Computed values

[r2SCAN+rVV10] low-cristobalite SiO2(101) (single-silanol coverage: 4.9 nm⁻²), band of the symmetric C-H stretch of CH3 bonded to Si (3 modes per cell) at the reacting site before the step O-SiMe3* + GaMe3 → O-GaMe2* + SiMe4 (earlier: SiMe3(NMe2) binds at O-H and loses NMe2 as HNMe2), slab model with a cell area of 1.6 nm²: mean length of the stretching bonds = 1.095 Å, Cartesian force constant between the bond's two atoms (along the bond) = 30.0 eV/Å²
[HSE06 on r2SCAN+rVV10 geometries] Pca2₁ Hf0.5Zr0.5O2 with 3.12% Sr on cation sites, compensated by vacancies on 1.56% of O sites, uniform cation-plane-crossing switching path through Pbcm (oxygen crosses), (001) film, ε_biax = -3%, one quasirandom Zr16Hf15SrO63 cell (remark: not checked against measurements): switching barrier = 130.9 meV per formula unit
[DD-PBE0 on HSE06 geometries] 4H-SiC [P63mc], Ca on Si's site, 4H polytype, charge 0, spin 1, on the quasi-cubic site of Si, about Cs symmetry, nucleus: Ca with 5 C at 2.23 to 2.89 Å, part of the defect, 2.24 Å from the atom with the most spin: quadrupole coupling eQVzz/h of ⁴³Ca = 3.07 MHz, net spin on the atom (in its Voronoi cell) = 0.139 electrons
[r2SCAN+rVV10] vacuum-separated HfO2 (110) slab containing 8 cation planes and constructed from the non-centrosymmetric orthorhombic structure (space group Pca2_1), biaxially strained by +3%, bare surfaces, polar axis [001] (remark: not checked against measurements; it may have no barrier to the lower form; only metastable): surface energy (mean of both faces, relative to the equally strained crystal) = 1.90 J/m2, energy relative to the bulk monoclinic (P21/c) phase without strain = 698.8 meV per cation, energy above the lowest structure found for this film = 16 meV per cation, magnitude of the difference between its faces' vacuum levels = 0.00 eV
[r2SCAN+rVV10] unsupported 6-cation-layer Hf0.5Zr0.5O2 (001) slab cleaved from the monoclinic P21/c phase, 2×1 cell with Hf and Zr in alternating planes, unpassivated surfaces, 2 Y replacing Hf and 1 O vacancy per 53-Å² cell, dopants centrally placed (remark: not checked against measurements; its sign can depend on which middle layer the dopants took): change on doping in the vacuum-level step (face with the higher vacuum level before doping minus face with the lower vacuum level before doping) = 0.14 eV
[LC-ωPBE-D3(BJ)/SMD//B3LYP-D4] Si–O bond cleavage in Si(OH)3-OSi(OH)3 (a cluster model of SiO2) by H3PO4 in aqueous solution, plus 2 explicit H2O, etchant conc. 1 M, proceeding associatively on a path other than the lowest found (remark: this method missed its lab check): Gibbs energy barrier at 25 °C (largest rise from the reactants or any minimum reached first) = 66.0 kJ/mol
[DFT-r2SCAN] a-InGaZnO (In:Ga:Zn = 1:1:4), Zn atom (bonded to 4 O at 1.91 to 2.02 Å), non-defective cell, melt-quench realization 6 (remark: such values missed their lab check; a learned potential made the glass; the sign means little, as η is near 1): quadrupole coupling C_Q of ⁶⁷Zn = -19.4 MHz, field-gradient asymmetry η = 0.91
[r2SCAN+rVV10//rev-vdW-DF2] splitting of surface-bound CH3OH into surface-bound CH3O and H on the rhodium (211) surface already carrying 1.7 cyclopentadienyl ligands per square nanometer, periodic surface cell of 1.78 square nanometres (remark: the same calculation in rev-vdW-DF2 missed its lab check on clean surfaces' barriers; the search may have missed a lower arrangement of the layer; any barrier to entering the layer is left out; the slab's lower magnetic state isn't used): energy of the transition state relative to the gas-phase reactant = -0.29 eV
[DFT-r2SCAN] cubic Y2O3, vacancy–silicon defect pair (V_O–Si_Y), charge +3, C1 symmetry, local vibrational mode: the 3rd highest of 4, mainly a stretch of O-Si: share of the mode's kinetic energy (on an O 1.69 Å from the defect's Si) = 0.63, share of the mode's kinetic energy (on the defect's Si) = 0.30, angle of the motion from a ⟨111⟩ direction (for the defect's Si) = 7 degrees
[DFT-r2SCAN] a-InGaZnO (In:Ga:Zn = 3:2:1), O atom (bonded to 3 In; 2.13 Å from the defect) at interstitial H (charge +1; as a hydroxyl; nearest metals In at 2.5 Å, In at 2.5 Å, In at 2.6 Å, In at 3.1 Å and Ga at 3.3 Å) (remark: such values missed their lab check; a learned potential made the glass): quadrupole coupling C_Q of ¹⁷O = -5.05 MHz, field-gradient asymmetry η = 0.81
[HSE06 + one-dimensional multiphonon theory] rutile (TiO2), rhenium atom occupying a titanium lattice site (Re_Ti), N↑ − N↓ equivalent to 0 μB at q = +3 and 1 μB at q = +2 (remark: depends on the cell's size; the host also self-traps holes; other routes probably dominate; such values missed their lab check badly, and real capture can be far faster): direct multiphonon capture cross-section at 300 K (hole capture at charge +2) = 3.4e-20 cm², direct multiphonon capture cross-section at 150 K (hole capture at charge +2) = 1.9e-20 cm², direct multiphonon capture cross-section at 450 K (hole capture at charge +2) = 6.4e-20 cm², direct multiphonon capture coefficient at 300 K (hole capture at charge +2) = 2.4e-13 cm³/s, activation energy of the capture cross-section near 300 K (hole capture at charge +2) = 0.04 eV
[transition-state theory on r2SCAN+rVV10] BPSG with an atomic ratio B:P:Si = 3:2:14 (modeled as Si28B6P4O75), reaction B-O + H2S → B-SH + H-O of one molecule with one B-O bond, at a single typical bond 1.38 Å long, where the attacked boron has 3 B–O bonds and the leaving oxygen has 1 O–B and 1 O–P bonds 142° apart (remark: not checked against measurements; the glass is a bond-switching model; no tunnelling or back reaction): log10 of the prefactor in s⁻¹ (including the zero-point term, 25 °C) = 13.1, log10 of the rate constant in s⁻¹ (once the molecule is beside the bond, 400 °C) = -2.1, log10 of the rate per bond in s⁻¹ (in equilibrium with the gas at 1 bar, 400 °C) = -8.9, log10 of the prefactor in s⁻¹ (including the zero-point term, 400 °C) = 12.4, log10 of the rate constant in s⁻¹ (once the molecule is beside the bond, 900 °C) = 3.9, log10 of the rate per bond in s⁻¹ (in equilibrium with the gas at 1 bar, 900 °C) = -3.0